At the PET-OMat-S (machine-learned potential) level, a neutral arsenic interstitial in orthorhombic As1 Ga3 Sb2 (space group No. 25) (24-atom cell, chemical potentials of the pure elements) shows a formation energy of 1.99 eV. At the r2SCAN level, a neutral As vacancy (next to 4 Ga) in Ga4BAs5 (space group I-4) (40-atom cell, from the pure elements) (remark: doubtful) shows a formation energy of 3.48 eV. According to r2SCAN+SOC, a neutral aluminum interstitial in monoclinic Ag3 Al5 (space group No. 10) (Ag-rich limit, 32-atom supercell) (remark: doubtful: it includes the strain energy of another functional's geometry) has a formation energy of 2.62 eV. At the PBEsol level, a neutral Zn-on-Cd antisite (site 1 of 2) in Cd4ZnTe5 (space group I-4m2) (30-atom cell, from the pure elements) shows a formation energy of -0.01 eV. At the vdW-DF-C09 level, a neutral tellurium-on-yttrium antisite in tetragonal Te2 Y1 (space group No. 129) (Y-rich limit, 24-atom supercell) (remark: doubtful: it includes the strain energy of another functional's geometry) shows a formation energy of 6.60 eV. According to LDA, a neutral indium vacancy (12-fold site) in trigonal In5 Ni1 Y3 (space group No. 157) (27-atom cell, chemical potentials of the pure elements) (remark: doubtful: it includes the strain energy of another functional's geometry) has a formation energy of 2.16 eV. According to r2SCAN+D3(BJ)-ATM, a neutral calcium-on-indium antisite (5-fold site) in tetragonal Ca2 Ga1 In3 Zn4 (space group No. 115) (30-atom cell, chemical potentials of the pure elements) (remark: doubtful: it includes the strain energy of another functional's geometry) has a formation energy of 0.58 eV. At the MACE-MPA-0 (machine-learned potential) level, a neutral titanium-on-silver antisite (site 1 of 2) in tetragonal Ag3 Au12 Ti1 (space group No. 123) (32-atom cell, chemical potentials of the pure elements) shows a formation energy of -0.68 eV. At the MACE-MPA-0 (machine-learned potential) level, a neutral copper-on-manganese antisite in tetragonal Cu1 Mn1 Te2 (space group No. 115) (32-atom cell, chemical potentials of the pure elements) shows a formation energy of 0.41 eV. According to r2SCAN, a neutral oxygen interstitial in monoclinic Cd1 S3 Se1 Zn3 (space group No. 8) (32-atom cell, chemical potentials of the pure elements) has a formation energy of 0.17 eV. At the r2SCAN level, a neutral tantalum-on-indium antisite in cubic In1 Ta3 (space group No. 223) (Ta-rich limit, 32-atom supercell) shows a formation energy of -0.90 eV. According to SevenNet-l3i5 (machine-learned potential), a neutral Co-on-Pd antisite in Co3Pd (space group P4/mmm) (32-atom cell, Pd-rich) has a formation energy of 0.25 eV. At the PBEsol level, a neutral platinum vacancy (site 1 of 2) in tetragonal Fe1 Ni12 Pt3 (space group No. 139) (32-atom cell, chemical potentials of the pure elements) shows a formation energy of 2.26 eV. At the r2SCAN+SOC level, a neutral tellurium vacancy (site 7 of 7) in monoclinic Cd1 Hg6 Te7 (space group No. 8) (42-atom cell, chemical potentials of the pure elements) (remark: doubtful: it includes the strain energy of another functional's geometry) shows a formation energy of 1.58 eV. At the rev-vdW-DF2 level, a neutral hafnium vacancy in trigonal Hf2 S10 Sn3 (space group No. 164) (45-atom cell, chemical potentials of the pure elements) (remark: doubtful: it includes the strain energy of another functional's geometry) shows a formation energy of 7.56 eV. At the r2SCAN+rVV10 level, a neutral selenium vacancy (site 2 of 2) in trigonal Nb2 Se2 Te4 W1 (space group No. 156) (36-atom cell, chemical potentials of the pure elements) shows a formation energy of 4.11 eV. According to HSE06, a neutral titanium-on-gold antisite in tetragonal Au2 Sn1 Ti1 (space group No. 123) (32-atom cell, chemical potentials of the pure elements) (remark: doubtful: it includes the strain energy of another functional's geometry) has a formation energy of -0.56 eV. At the PET-MAD-S 1.6 (machine-learned potential) level, a neutral titanium-on-palladium antisite in tetragonal Pd1 Ti5 (space group No. 123) (Ti-rich limit, 24-atom supercell) shows a formation energy of 0.70 eV. At the HSE06 level, a neutral selenium vacancy (next to 3 Ca, 2 Mn and 1 Sn) in monoclinic Ca2 Mn1 Se4 Sn1 (space group No. 10) (32-atom cell, chemical potentials of the pure elements) shows a formation energy of 3.83 eV. At the PBEsol level, a neutral Rh-on-Pd antisite in Sc4Rh2PdZn (space group R-3m) (32-atom cell, from the pure elements) shows a formation energy of -0.24 eV. At the r2SCAN level, a neutral lead vacancy in a sheet of F4 In2 Pb1 (28-atom cell, chemical potentials of the pure elements) shows a formation energy of 3.07 eV. At the PBEsol level, a neutral Mn vacancy in MnZrO3 (space group R3c) (40-atom cell, from the pure elements) (remark: doubtful: two programs disagree under PBEsol) shows a formation energy of 0.58 eV. At the PBEsol level, a neutral tin interstitial in monoclinic Au1 In1 Sn1 (space group No. 8) (36-atom cell, chemical potentials of the pure elements) shows a formation energy of 1.40 eV. At the HSE06 level, a neutral titanium vacancy in triclinic Pd5 Ti2 (space group No. 2) (Pd-rich limit, 28-atom supercell) (remark: doubtful: it includes the strain energy of another functional's geometry) shows a formation energy of 0.46 eV.